Ti2CoIr (space group P4/mmm)
functional: r²SCAN
E_form: -0.7 eV atom⁻¹

monoclinic LiNa5Br6 (space group C2/m)
functional: r2SCAN+rVV10
E_form: -1.8 eV atom⁻¹

monoclinic Cu2AgFrSe2 (space group C2/m)
functional: r2SCAN+rVV10
E_form: -0.5 eV atom⁻¹

LiTa2Te4 (space group C2/m)
functional: r2SCAN+rVV10
E_form: -0.6 eV atom⁻¹

tetragonal Ge3O4 (space group P4_2/mbc)
functional: r²SCAN
E_form: -1.5 eV atom⁻¹

Ca2CrH6 (space group Fm-3m)
functional: r²SCAN
E_form: -0.5 eV atom⁻¹

La2Se2S (space group Cmc21)
functional: r2SCAN+rVV10
E_form: -2.3 eV atom⁻¹

hexagonal tellurium(VI) oxide (TeO3) (space group P6_322)
functional: r²SCAN
E_form: -0.9 eV atom⁻¹
experimental value: TeO3 (R-3c): formation enthalpy -348 kJ/mol (298 K)

tetragonal ZrP2S8 (space group P-4n2)
functional: r2SCAN+rVV10
E_form: -0.7 eV atom⁻¹

Pt9ZnGa2 (space group P4/mmm)
functional: r²SCAN
E_form: -0.4 eV atom⁻¹

SrCaCu2 (space group R3m)
functional: r2SCAN+rVV10
E_form: -0.1 eV atom⁻¹

cubic ordered Hf0.5Ti0.5Rh (space group Fm-3m)
functional: r²SCAN
E_form: -0.8 eV atom⁻¹

TiRh6Ge (space group P4/mmm)
functional: r²SCAN
E_form: -0.5 eV atom⁻¹

triclinic Au2Cu2Se7 (space group P-1)
functional: r2SCAN+rVV10
E_form: 0.0 eV atom⁻¹

orthorhombic Zn5Zr (space group Cmmm)
functional: r²SCAN
E_form: -0.2 eV atom⁻¹

tetragonal AlMnFe2 (space group P4/mmm)
functional: r²SCAN
E_form: -0.1 eV atom⁻¹